Calculations on a surface Al atom (bonded to 4 O, and to Cl of the adsorbate; 1.0 Å below the adsorbate-free surface's top heavy atom) beside intact adsorbed ZrCl4 on bare a-Al2O3 (surface concentration Γ = 0.90 nm⁻²) with r2SCAN ΔSCF on r2SCAN+rVV10 geometries (remark: its lab check passed, but had no case like this; one small patch, and a learned potential made the glass; its calibration, in a metal, may not carry over; at best metastable, as a reacted form is lower) yield a core-level Al 2p3/2 binding energy (from the vacuum level of the adsorbate-free surface, calibrated to one measured line) of 80.54 eV.